harmonic transition-state theory on optB88-vdW//rev-vdW-DF2 predicts that the reaction Co(CH2CHCH)* → Co* + CH2CHCH* on Al/Co-terminated CoAl(110) (remark: the same calculation in rev-vdW-DF2 missed its lab check on barriers; the program warned about an electronic state) has a log₁₀ of the forward rate constant k$_{f}$ (s⁻¹) at 200 °C of 9.0, a log₁₀ of the forward rate constant k$_{f}$ (s⁻¹) at 300 °C of 9.6, a log₁₀ of the forward rate constant k$_{f}$ (s⁻¹) at 400 °C of 10.0 and a log10 of the reverse rate coefficient in s⁻¹ per surface site at 300 °C, for unit coverages of the reacting species of 9.1.